RhAuZn2 intermetallic [P4/mmm] was studied in PBEsol + SOC, where its electrical resistivity at 300 K equals 8.0 uOhm cm.
Ta3MnRu4 intermetallic [Pmmm] was studied in DFT (PBEsol), where its electrical resistivity at 300 K equals 54.0 uOhm cm.
Within PBEsol + SOC, rock-salt SbSc [Fm-3m] is found to have an electrical resistivity at 300 K of 16.0 uOhm cm.
the niobium phosphide Nb7P4 [C2/m] was studied in DFT (PBEsol), where its electrical resistivity at 300 K equals 93.0 uOhm cm.